Computed values

compound & space group & method & V/N [Å³ per atom] \\
\hline
DySbTe & P4/nmm & DFT (PBE) & 28.3 \\
Tl2MnO4 & Fd-3m & r2SCAN+U & 14.4 \\
CsOsO3F3 & R-3m & r2SCAN+rVV10 & 18.3 \\
NiTeF6 & R-3 & r2SCAN+U & 14.0 \\